DFT results

| Crystal | Space group | Case | Method | Remark | Result |
|---|---|---|---|---|---|
| K3NbSeTe3 | R3m | neutral Te vacancy, 32-atom cell | GW (G0W0@r2SCAN) | - | calculated widest gap near the Fermi level 1.076 eV |
| NbRuCo | #194 | - | HSE06 | - | calculated band gap 0.00 eV |
| Al5PSb4 | I-4 | (100) surface, 19.0 Å film | SevenNet-0 (machine-learned potential) | - | surface energy 0.71 J/m² |
| scandium(III) sulfide | - | 2D sheet | PBEsol | - | electron affinity 5.12 eV |
| Pt2Te3 | #167 | neutral point defect v_Te, in the tellurium-rich limit, using a cell of 30 atoms | PET-OMat-S (machine-learned potential) | - | defect formation energy 1.66 eV |
| SrNiCuSi(11-20) surface | #187 | 6.1 Å thick | r²SCAN | - | work function 3.30 eV |
| ordered W0.5Mo0.5S1.5Te0.5 | #6 | 2D sheet, number of layers: 2 | HSE06+D3 | - | calculated smallest direct gap 1.897 eV |
| ScZn2Ga2(100) surface | #139 | 7.8 Å thick | PBEsol | - | surface energy 1.41 J/m² |
| Nb4Cr4CN3 | Amm2 | neutral O interstitial, 24-atom cell | r²SCAN | - | largest shift of a host atom 0.438 Å |
| TaRuPtPd | Pmmm | neutral O interstitial, 32-atom cell | PBEsol | - | density of states within about 0.4 eV of the Fermi level 0.593 states/eV per atom |
| ordered TiMoS2.5Se1.5 | #156 | neutral point defect v_Se (site 1 of 3), periodic cell with 36 atoms | r2SCAN+D3(BJ) | - | density of states within about 0.4 eV of the Fermi level 0.313 states/eV per atom |
| Sn2Pb3Se5S | C2/m | - | MS-PBEl | doubtful: it includes the strain energy of another functional's geometry | energy of formation -0.35 eV per atom |
| La6IrTe2 | #157 | point defect Se_Te, on 1 of 6 sublattice sites | r2SCAN+SOC | - | density of states within about 0.4 eV of the Fermi level 0.977 states/eV per atom |
| SrSn2Se3(110) surface | #26 | 11.3 Å thick | HISS | - | calculated band gap 1.41 eV |
| ReFeP | #62 | - | PBEsol | without LO-TO splitting | top optical phonon 488 cm⁻¹ |
| beta-Mg2P2O7 | C2/m | - | r²SCAN | - | hole mass (harmonic mean over directions) 2.206 m_e; shear modulus (Hill average) 73.21 GPa; Young's modulus (Hill average) 185.6 GPa; Poisson's ratio (Hill average) 0.268; longitudinal speed of sound in a polycrystal 8.524 km/s; transverse speed of sound in a polycrystal 4.800 km/s |